First-principles data

When Cu1 Li1 Np1 S3 in Cmcm is calculated with r²SCAN shifted to the HSE06 gap, the refractive index at 589 nm (along a) is 3.70, the refractive index at 589 nm (along b) is 2.73 and the refractive index at 589 nm (along c) is 3.36.

When Au1 Mn1 S2 Tl1 in Cmme is calculated with r²SCAN shifted to the HSE06 gap, the refractive index at 589 nm (along a) is 3.62, the refractive index at 589 nm (along b) is 3.31 and the refractive index at 589 nm (along c) is 3.34.

We ran r²SCAN shifted to the HSE06 gap on Mo2 O8 Rb1 Y1 in P-3m1 and found that its refractive index at 589 nm (across c) is 1.80 and its refractive index at 589 nm (along c) is 1.84.

When C12H15ClO3S in C2 is calculated with r²SCAN+rVV10 shifted to the HSE06 gap, the refractive index at 589 nm (at 31° from c) is 1.62, the refractive index at 589 nm (along b) is 1.74 and the refractive index at 589 nm (at 35° from a) is 1.86.

We ran r²SCAN shifted to the HSE06 gap on CaTi2O2(PO4)2 in Fdd2 and found that its refractive index at 589 nm (along a) is 2.07, its refractive index at 589 nm (along b) is 1.84 and its refractive index at 589 nm (along c) is 1.95.

We ran r²SCAN+rVV10 shifted to the HSE06 gap on C20H12N2O8 in P-1 and found that its refractive index at 589 nm (at 27° from a) is 1.53, its refractive index at 589 nm (at 32° from b) is 2.12 and its refractive index at 589 nm (at 24° from c) is 2.49.

When F6 Sr1 Tc1 in R-3m is calculated with r²SCAN shifted to the HSE06 gap, the refractive index at 589 nm (across c) is 1.61 and the refractive index at 589 nm (along c) is 1.65.

When RbGeCl5 in Imm2 is calculated with r²SCAN+rVV10 shifted to the HSE06 gap, the refractive index at 589 nm (along a) is 1.71, the refractive index at 589 nm (along b) is 1.64 and the refractive index at 589 nm (along c) is 1.66.

When O9 Sb3 Y1 in Cmcm is calculated with r²SCAN shifted to the HSE06 gap, the refractive index at 589 nm (along a) is 1.90, the refractive index at 589 nm (along b) is 1.96 and the refractive index at 589 nm (along c) is 1.98.

When Co1 Ni1 O6 Y2 in R-3 is calculated with r²SCAN+U shifted to the HSE06 gap, the refractive index at 589 nm (across c) is 3.90 and the refractive index at 589 nm (along c) is 3.85.

We ran r²SCAN shifted to the HSE06 gap on Ag1 Cu1 O4 S1 in I-4 and found that its refractive index at 589 nm (across c) is 1.82 and its refractive index at 589 nm (along c) is 1.88.

When La2 Na1 O6 W1 in P21/c is calculated with r²SCAN+U shifted to the HSE06 gap, the refractive index at 589 nm (along b) is 2.17, the refractive index at 589 nm (at 16° from c) is 2.23 and the refractive index at 589 nm (at 51° from a) is 2.30.

We ran r²SCAN+rVV10 shifted to the HSE06 gap on ordered CsYSe0.5S1.5 in P3m1 and found that its refractive index at 589 nm (across c) is 2.32 and its refractive index at 589 nm (along c) is 2.26.

When Cs2SrEuBi2 in P-4m2 is calculated with r²SCAN+rVV10 shifted to the HSE06 gap, the refractive index at 589 nm (across c) is 2.85 and the refractive index at 589 nm (along c) is 2.73.

We ran r²SCAN shifted to the HSE06 gap on Al2 Mn1 S2 Se2 in C2 and found that its refractive index at 589 nm (at 3° from b) is 2.29, its refractive index at 589 nm (at 17° from a) is 2.30 and its refractive index at 589 nm (at 60° from c) is 2.32.

We ran r²SCAN+rVV10 shifted to the HSE06 gap on Ba5 Pd1 Se4 in I4/mmm and found that its refractive index at 589 nm (across c) is 2.68 and its refractive index at 589 nm (along c) is 2.89.

When Mo1 O9 Sr3 Ti2 in C2/m is calculated with r²SCAN+U shifted to the HSE06 gap, the refractive index at 589 nm (at 34° from a) is 3.31, the refractive index at 589 nm (along b) is 3.35 and the refractive index at 589 nm (at 33° from c) is 3.76.

When As2 Co1 Mg1 O7 in P21/c is calculated with r²SCAN+U shifted to the HSE06 gap, the refractive index at 589 nm (at 50° from c) is 1.77, the refractive index at 589 nm (at 25° from a) is 1.81 and the refractive index at 589 nm (along b) is 1.81.

We ran r²SCAN+rVV10 shifted to the HSE06 gap on C30H24N4 in P-1 and found that its refractive index at 589 nm (at 23° from b) is 1.71, its refractive index at 589 nm (at 16° from c) is 2.04 and its refractive index at 589 nm (at 41° from a) is 2.46.

When Cu2 O5 S2 Sc2 Sr3 in I4/mmm is calculated with r²SCAN shifted to the HSE06 gap, the refractive index at 589 nm (across c) is 2.31 and the refractive index at 589 nm (along c) is 2.24.

When Cr1 F4 in P21/c is calculated with r²SCAN+U+rVV10 shifted to the HSE06 gap, the refractive index at 589 nm (at 9° from c) is 1.67, the refractive index at 589 nm (along b) is 1.77 and the refractive index at 589 nm (nearly perpendicular to the bc plane) is 2.05.

We ran r²SCAN+rVV10 shifted to the HSE06 gap on RbNaLiSb in R3m and found that its refractive index at 589 nm (across c) is 3.05 and its refractive index at 589 nm (along c) is 3.45.

We ran r²SCAN shifted to the HSE06 gap on Ca3 La1 N1 P2 in Immm and found that its refractive index at 589 nm (along a) is 3.36, its refractive index at 589 nm (along b) is 3.09 and its refractive index at 589 nm (along c) is 2.91.

We ran r²SCAN shifted to the HSE06 gap on K3Sr2OsO6 in C2/m and found that its refractive index at 589 nm (at 8° from c) is 1.94, its refractive index at 589 nm (nearly perpendicular to the bc plane) is 1.98 and its refractive index at 589 nm (along b) is 1.99.

When C4H7CdN3O6S in P-1 is calculated with r²SCAN+rVV10 shifted to the HSE06 gap, the refractive index at 589 nm (at 19° from c) is 1.65, the refractive index at 589 nm (at 48° from a) is 1.74 and the refractive index at 589 nm (at 50° from a) is 1.86.

We ran r²SCAN shifted to the HSE06 gap on Na3Y2US6 in C2/m and found that its refractive index at 589 nm (at 32° from b) is 1.93, its refractive index at 589 nm (at 32° from a) is 2.02 and its refractive index at 589 nm (nearly perpendicular to the ab plane) is 2.13.

We ran r²SCAN shifted to the HSE06 gap on SrBiO2Br in Cmcm and found that its refractive index at 589 nm (along a) is 2.10, its refractive index at 589 nm (along b) is 2.02 and its refractive index at 589 nm (along c) is 2.14.

When Ag1 H4 K3 in Imm2 is calculated with r²SCAN shifted to the HSE06 gap, the refractive index at 589 nm (along a) is 2.00, the refractive index at 589 nm (along b) is 1.92 and the refractive index at 589 nm (along c) is 1.98.

When SnS in P-1 is calculated with r²SCAN+rVV10 shifted to the HSE06 gap, the refractive index at 589 nm (at 36° from b) is 4.35, the refractive index at 589 nm (at 48° from c) is 4.64 and the refractive index at 589 nm (at 31° from a) is 5.02.

When Ca1 Ce1 F8 K2 in I-4m2 is calculated with r²SCAN shifted to the HSE06 gap, the refractive index at 589 nm (across c) is 1.55 and the refractive index at 589 nm (along c) is 1.56.

When Cs1 Na1 O4 Zn3 in Cm is calculated with r²SCAN shifted to the HSE06 gap, the refractive index at 589 nm (at 56° from a) is 1.92, the refractive index at 589 nm (at 13° from c) is 1.96 and the refractive index at 589 nm (along b) is 1.97.

We ran r²SCAN shifted to the HSE06 gap on O6 Pt2 Rb2 Zn1 in C2/m and found that its refractive index at 589 nm (perpendicular to the ab plane) is 1.99, its refractive index at 589 nm (along a) is 2.31 and its refractive index at 589 nm (along b) is 2.31.